DFT results

r2SCAN+rVV10 gives an MFM capacitor at 0 V (ferroelectric: tetragonal P4mm KNbO₃ (001), both electrodes: Fe (001)) (17 cation planes thick, ending in KO, bcc Fe strained to fit the film, abrupt single-domain model, at the interface that the polarization points away from) (remark: not checked against measurements) an areal density of O(film)–Fe(electrode) contacts of 6.3 per nm², a minimum d(O–Fe) across the interface (film O, electrode Fe) of 1.85 Å, an average O(film)–Fe(electrode) contact distance of 1.85 Å, an areal density of K(film)–Fe(electrode) contacts of 31.7 per nm², a minimum d(K–Fe) across the interface (film K, electrode Fe) of 2.67 Å and an average K(film)–Fe(electrode) contact distance of 3.37 Å.